Crystal, Symmetry, System, Method, Remark, Mean Fermi velocity [10⁵ m/s]
LaPb₃, Pm-3m, -, PBE, doubtful, 5.054
HfTiN₂, P-6m2, lattice fixed to that of HfZrN₂, LDA, doubtful, 3.711